Calculations on Al4 Cu3 Ru1 (space group Cmmm) with GGA-PBEsol yield an elastic Debye temperature of 461.6 K. Calculations on Hf1 Se2 Sn1 Te2 (space group C2/m) with HSE06+D3(BJ) yield an elastic Debye temperature of 170.1 K. Calculations on Ge2 Mg2 Si1 (space group Cm) with GGA-PBEsol yield an elastic Debye temperature of 247.2 K. With SevenNet-l3i5+D3(BJ) (machine-learned potential), we obtain for In4AlAs3Sb2 (space group Cm) an elastic Debye temperature of 199.2 K. Calculations on K3AlGa2O6 (space group C2/m) with GGA-PBEsol yield an elastic Debye temperature of 567.9 K. Calculations on Pt2SeS (space group Fmmm) with r²SCAN yield an elastic Debye temperature of 208.2 K. With HISS+SOC, we obtain for Ga1 K2 O4 Y1 (space group P2/m) an elastic Debye temperature of 465.1 K. Calculations on Au1 I2 Na3 (space group I4/mmm) with LDA yield an elastic Debye temperature of 150.8 K. Calculations on Ba2 H1 N2 (space group C2/c) with GGA-PBEsol yield an elastic Debye temperature of 223.8 K. With MACE-MPA-0 (machine-learned potential), we obtain for Mg3 Mn1 Se4 (space group P-42m) an elastic Debye temperature of 243.5 K. With GGA-PBEsol, we obtain for Cu1 Ir2 Ta1 (space group I4/mmm) an elastic Debye temperature of 347.1 K. Calculations on Ag2 I4 Mg1 (space group P-42m) with GFN1-xTB (tight binding) yield an elastic Debye temperature of 117.9 K.